DFT results

According to GGA-PBEsol, the TiTa$_{2}$Nb$_{6}$(001) surface (space group C2/m) (5.0 Å thick) has a surface energy σ of 2.8 J m⁻².
At the r2SCAN+SOC level, the PtAg$_{3}$(010) surface (space group C2/m) (7.1 Å thick) (remark: doubtful: it includes the strain energy of another functional's geometry) shows a surface energy σ of 1.3 J m⁻².
According to optB86b-vdW, the (110) surface of TaPdZn2 (space group P4/mmm) (6.1 Å film) (remark: doubtful: it includes the strain energy of another functional's geometry) has a surface energy σ of 2.0 J m⁻².
According to HSE12+SOC, the CaLa$_{2}$Ir(11$\bar{2}$0) surface (space group R$\bar{3}$m) (8.3 Å thick) (remark: doubtful: it includes the strain energy of another functional's geometry) has a surface energy σ of 0.8 J m⁻².
At the DFT-LDA level, the Zr$_{4}$SnC$_{2}$Sb(11$\bar{2}$0) surface (space group P$\bar{6}$m2) (5.1 Å thick) (remark: doubtful: it includes the strain energy of another functional's geometry) shows a surface energy σ of 2.1 J m⁻².
According to MS0, the (001) surface of Cu4ZrS4 (space group I-42m) (21.4 Å film) (remark: doubtful: it includes the strain energy of another functional's geometry) has a surface energy σ of 0.2 J m⁻².
At the r2SCAN+rVV10 level, the (001) surface of MgNi4As2 (space group P42/mnm) (7.3 Å film) shows a surface energy σ of 1.8 J m⁻².
According to GGA-PBEsol, the CaY$_{4}$Rh$_{5}$(110) surface (space group P4/mmm) (4.8 Å thick) has a surface energy σ of 1.3 J m⁻².
According to r²SCAN, the (100) surface of Pt2NiZn (space group I4/mmm) (7.8 Å film) has a surface energy σ of 2.0 J m⁻².
At the DFT-LDA level, the (001) surface of YNi4As2 (space group P42/mnm) (3.7 Å film) (remark: doubtful: it includes the strain energy of another functional's geometry) shows a surface energy σ of 1.7 J m⁻².
According to SevenNet-l3i5 (machine-learned potential), the (100) surface of BaZnO2 (space group Pna21) (15.8 Å film) has a surface energy σ of 0.2 J m⁻².
At the r²SCAN level, the KCuS(001) surface (space group Pnma) (9.3 Å thick) shows a surface energy σ of 0.4 J m⁻².
According to GGA-PBEsol, the MgCd$_{2}$S$_{3}$(001) surface (space group Immm) (11.3 Å thick) has a surface energy σ of 0.7 J m⁻².
At the PET-OMat-S (machine-learned potential) level, the Pd$_{4}$Cu(110) surface (space group I4/mmm) (5.8 Å thick) shows a surface energy σ of 1.5 J m⁻².
According to r2SCAN+SOC, the (110) surface of Ga2SnTe (space group I-42d) (13.1 Å film) (remark: doubtful: it includes the strain energy of another functional's geometry) has a surface energy σ of 0.5 J m⁻².
At the DFT-LDA level, a (010) slab of cobaltite (CoAsS) (5.5 Å thick) (remark: doubtful: it includes the strain energy of another functional's geometry) shows a surface energy σ of 1.5 J m⁻².
At the vdW-DF-cx level, the (001) surface of Sc2SbS (space group Pnma) (19.6 Å film) (remark: doubtful: it includes the strain energy of another functional's geometry) shows a surface energy σ of 1.7 J m⁻².
According to GGA-PBEsol, the ordered In$_{0.5}$Sc$_{0.5}$N(010) surface (space group Pmc2$_{1}$) (12.2 Å thick) has a surface energy σ of 1.4 J m⁻².
At the N12 level, the RbAlS$_{2}$(110) surface (space group Ama2) (7.8 Å thick) (remark: doubtful: it includes the strain energy of another functional's geometry) shows a surface energy σ of 0.5 J m⁻².
According to r²SCAN, the WMo$_{2}$Cr(110) surface (space group F$\bar{4}$3m) (6.5 Å thick) (remark: doubtful) has a surface energy σ of 3.1 J m⁻².
At the optPBE-vdW level, the ScTiCo$_{2}$(110) surface (space group Fm$\bar{3}$m) (6.4 Å thick) (remark: doubtful: it includes the strain energy of another functional's geometry) shows a surface energy σ of 1.8 J m⁻².
At the GGA-PBEsol level, the ordered In$_{0.6}$Al$_{0.4}$P(010) surface (space group C2/m) (7.5 Å thick) shows a surface energy σ of 0.7 J m⁻².
According to r²SCAN, the Zr$_{3}$RuRh$_{2}$(10$\bar{1}$0) surface (space group P$\bar{3}$m1) (15.9 Å thick) has a surface energy σ of 1.8 J m⁻².
At the PET-OMat-S (machine-learned potential) level, the (110) surface of La2NiSn4 (space group Amm2) (8.0 Å film) shows a surface energy σ of 0.8 J m⁻².
At the optB88-vdW level, the Y$_{6}$GaSn$_{2}$(10$\bar{1}$0) surface (space group P$\bar{6}$2m) (14.2 Å thick) (remark: doubtful: it includes the strain energy of another functional's geometry) shows a surface energy σ of 1.2 J m⁻².
According to r²SCAN, the CrRh(100) surface (space group Cmmm) (8.6 Å thick) has a surface energy σ of 3.0 J m⁻².
According to r²SCAN, the Na$_{2}$SrCoO$_{4}$(100) surface (space group I$\bar{4}$) (11.4 Å thick) has a surface energy σ of 0.8 J m⁻².
According to GGA-PBEsol, the ordered Zr$_{0.5}$Ti$_{0.5}$Ge$_{0.5}$Si$_{1.5}$(100) surface (space group C2) (4.3 Å thick) has a surface energy σ of 1.6 J m⁻².
According to r²SCAN, the PdZn$_{3}$(111) surface (space group Pm$\bar{3}$m) (6.6 Å thick) has a surface energy σ of 1.0 J m⁻².
At the rev-vdW-DF2 level, the BaSbAs(11$\bar{2}$0) surface (space group P3m1) (7.2 Å thick) (remark: doubtful: it includes the strain energy of another functional's geometry) shows a surface energy σ of 0.5 J m⁻².
At the r²SCAN level, the (010) surface of BeGeN2 (space group Pna21) (8.9 Å film) shows a surface energy σ of 2.1 J m⁻².
According to PET-OMat-S (machine-learned potential), the GeSb$_{2}$Te$_{4}$(10$\bar{1}$1) surface (space group R$\bar{3}$m) (7.3 Å thick) has a surface energy σ of 0.2 J m⁻².